Calculated properties

HSE06 gives NaK₇O₄ (Imm2) a mean distance from Na to its 3 nearest neighbours of 2.398 Å.